Calculated properties

Task: estimate the r2SCAN+rVV10 result for the reaction W(CO)5* → W(CO)4* + CO* (further dissociation; following W(CO)6 → W(CO)5* + CO*; the grafted W is bonded to three Co of the surface) on unpassivated Co(0001) surface (lateral cell area of 0.84 nm²) (remark: the saddle may be that of another motion).
Answer: Bader charge of the reacting Co atom at the transition state -0.02 e, Bader charge of the reacting W atom at the transition state 1.40 e and Bader charge of the reacting C atom at the transition state 0.64 e